Computed values

Within HSE06, magnesium zirconate (Pnma, #62) is found to have a calculated smallest direct gap of 5.65 eV and a calculated E_gap with SO coupling of 5.65 eV.
barium hexafluororhodate(IV) (R-3, #148) was studied in r²SCAN, where its calculated smallest direct gap equals 0.53 eV.